- BaAuGe (P213): HSE density of states within about 0.4 eV of the Fermi energy 0.394 states/eV per atom
- L21 HfNi2Sn: r²SCAN density of states within about 0.4 eV of the Fermi energy 0.523 states/eV per atom